Calculated properties

r²SCAN+U predicts that Sr15Cu8InIr8O48 [No. 1] has a bulk elastic modulus of 125 GPa.